Crystal & Symmetry & Case & Functional & Result & lab value \\
\hline
tetragonal MoO$_2$(100) & - & 4.6 Å slab & CHGNet 0.3.0 (machine-learned potential) & surface energy σ 0.9 J m-2 & - \\
quartz (SiO$_2$) & P3$_2$21, no. 154 & (0001)-oriented surface, 5.4 Å slab & DFT-PBEsol & electron affinity (EA) 4.8 eV & SiO2 (phase not stated): electron affinity = 0.9 eV \\